DFT results

## alpha-quartz SiO2 in P3221, Ga on Si's site next to Ge on Si's site, charge +1, spin 1, about C1 symmetry, nucleus: Ge with 4 O at 1.70 to 1.83 Å, part of the defect, 1.83 Å from the atom with the most spin
HSE06 results
⁷³Ge NQCC (eQV_zz/h): -54.9 MHz
EFG asymmetry (V$_{xx}$ − V$_{yy}$)/V$_{zz}$: 0.03
spin-up minus spin-down electron count in the atom's Voronoi cell: -0.011 electrons
s-orbital spin population in the atom's PAW sphere: -0.005 electrons
N$_p$↑ − N$_p$↓ in the atom's PAW sphere: -0.013 electrons
N$_d$↑ − N$_d$↓ in the atom's PAW sphere: 0.002 electrons

## α-Al2O3 in R-3c, Ge on Al's site next to Y on Al's site, charge 0, spin 1/2, about C3 symmetry, nucleus: Ge with 6 O at 1.98 to 2.12 Å, part of the defect and with the most spin
PBEsol on HSE06 geometries results
remark: this charge is never the stable one
⁷³Ge NQCC (eQV_zz/h): -8.63 MHz
spin-up minus spin-down electron count in the atom's Voronoi cell: 0.362 electrons

## rutile GeO2 in P42/mnm, As on Ge's site, charge 0, spin 1/2, about D2h symmetry, nucleus: Ge with 6 O at 1.88 to 1.91 Å, 3.45 Å from the atom with the most spin, mean of 4 alike
PBEsol on HSE06 geometries results
remark: this charge is never the stable one
⁷³Ge NQCC (eQV_zz/h): 15.8 MHz
spin-up minus spin-down electron count in the atom's Voronoi cell: 0.007 electrons

## hexagonal La$_2$O$_3$, nearest-neighbor $\mathrm{Si_{La}}$–$\mathrm{Ge_{La}}$ pair, charge -1, spin 1/2, about C1 symmetry, nucleus: Ge with 2 O at 1.91 to 1.95 Å, part of the defect and with the most spin
PBEsol on HSE06 geometries results
remark: this charge is never the stable one
⁷³Ge NQCC (eQV_zz/h): -40.5 MHz
spin-up minus spin-down electron count in the atom's Voronoi cell: 0.458 electrons